DFT results

When a surface Ti atom (bonded to 5 N, and to Cl of the adsorbate; 0.1 Å below the adsorbate-free surface's top heavy atom; one of 3 alike) beside reacted SiMeCl3 (split into CH3Cl2Si (on Ti) and Cl (on Ti)) on clean (100)-oriented TiN surface (0.86 nm⁻² coverage) is calculated with RPBE ΔSCF on r2SCAN+rVV10 geometries (remark: its lab check passed, but had no case like this; other products may be lower), the ΔBE(Ti 2p3/2) vs. the substrate peak is 0.20 eV.

When a surface Ti atom (bonded to 5 O, and to C of the adsorbate; 0.7 Å below the adsorbate-free surface's top heavy atom; one of 2 alike) beside intact adsorbed MgCp2 on clean (101)-oriented anatase-type TiO₂ surface (0.86 nm⁻² coverage) is calculated with r2SCAN ΔSCF on r2SCAN+rVV10 geometries (remark: its lab check passed, but had no case like this; partly dissociated, with a bond stretched by over 18%; less sure, as electrons probably drifted into a level that the hole pulls down; less sure for a transition metal in a compound), the ΔBE(Ti 2p3/2) vs. the substrate peak is -0.47 eV and the final-state contribution to the Ti 2p3/2 core-level shift relative to the substrate peak is -0.28 eV.

When a surface Ti atom (bonded to 8 Si, and to C and Co of the adsorbate; 0.1 Å below the adsorbate-free surface's top heavy atom) beside reacted Co(CO)3(NO) (split into C3CoO3 (on Si and Ti), N (on Si and Ti) and O (on Si and Ti)) on clean C54 TiSi₂(001) surface (0.64 nm⁻² coverage) is calculated with PBEsol ΔSCF on r2SCAN+rVV10 geometries (remark: its lab check passed, but had no case like this; the thin slab distorts; the surface is metastable, as it has a lower form; other products may be lower), the ΔBE(Ti 2p3/2) vs. the substrate peak is 0.50 eV.

We ran HSE06 ΔSCF on r2SCAN+rVV10 geometries on a Ti atom (in C6H14O2Ti; bonded to 2 O, and to 2 O of the surface) of the adsorbed product of the step O-H* + O-Ti(OiPr)3* → (O)2Ti(OiPr)2* + iPrOH (earlier: Ti(OiPr)4 binds at O-H and loses OiPr as iPrOH) on a-InGaZnO₄ (6.9 OH/nm²) (0.86 nm⁻² coverage) (remark: not checked against measurements; one small patch, and a learned potential made the glass; the surface is metastable, as it has a lower form; the product may have lower forms; less sure for a transition metal in a compound) and found that its core-level Ti 2p3/2 binding-energy shift (relative to Ti bonded to 4 O in gaseous Ti(OiPr)4) is -0.52 eV.

We ran PBEsol ΔSCF on r2SCAN+rVV10 geometries on a Ti atom (bonded to 4 F, and to O of the surface) of intact adsorbed TiF4 on Ir(111) surface with a 1/4 ML (2×2) oxygen overlayer in fcc hollow sites (0.98 nm⁻² coverage) (remark: not checked against measurements; partly dissociated, with a bond stretched by over 18%; a bond of the surface opens; less sure for a transition metal in a compound) and found that its EB(Ti 2p3/2) + Φ(adsorbate-free surface) − EB(Ti 2p3/2 of Ti bonded to 4 F in gas-phase TiF₄) is -5.16 eV.

When a Ti atom (in I2Ti; bonded to 2 I, and to 3 Si and 3 Ni of the surface) of reacted TiI4 (split into I2Ti (on Ni and Si), I (on Si) and I (on Ni)) on pristine NiSi(010) in the Pnma setting with b as the smallest lattice parameter (0.89 nm⁻² coverage) is calculated with r2SCAN ΔSCF on r2SCAN+rVV10 geometries (remark: not checked against measurements; the thin slab distorts; the surface is metastable, as it has a lower form; other products may be lower; less sure for a transition metal in a compound), the core-level Ti 2p3/2 binding-energy shift (relative to Ti bonded to 4 I in gaseous titanium tetraiodide, after adding the adsorbate-free surface's work function) is -4.23 eV, the initial-state part of the Ti 2p3/2 shift (relative to Ti bonded to 4 I in gaseous titanium tetraiodide, after adding the adsorbate-free surface's work function) is -1.70 eV and the final-state (screening) part of the Ti 2p3/2 shift (relative to Ti bonded to 4 I in gaseous titanium tetraiodide, after adding the adsorbate-free surface's work function) is -2.53 eV.

When a Ti atom (in Cl3Ti; bonded to 3 Cl, and to S of the surface) of the adsorbed product of the step S-H* + TiCl4 → S-TiCl3* + HCl on Ge(100)-(2×1):H,SH with one of each on every dimer and all SH along the same edge of the row (0.78 nm⁻² coverage) is calculated with PBEsol ΔSCF on r2SCAN+rVV10 geometries (remark: not checked against measurements; the product may have lower forms; less sure, as electrons probably drifted into a level that the hole pulls down; less sure for a transition metal in a compound), the Ti 2p3/2 core-level shift with respect to Ti bound to 4 Cl atoms in gaseous TiCl₄ is -3.14 eV.

We ran HSE06 ΔSCF on r2SCAN+rVV10 geometries on a Ti atom (in C9H21O3Ti; bonded to 3 O, and to 3 O of the surface) of the adsorbed product of the step O-H* + Ti(OiPr)4 → O-Ti(OiPr)3* + iPrOH on hydroxylated monoclinic HfO₂(001) surface (7.6 bridging OH/nm²) (0.95 nm⁻² coverage) (remark: not checked against measurements; the product may have lower forms; less sure for a transition metal in a compound) and found that its core-level Ti 2p3/2 binding-energy shift (relative to Ti bonded to 4 O in gaseous Ti(OiPr)4) is 0.36 eV.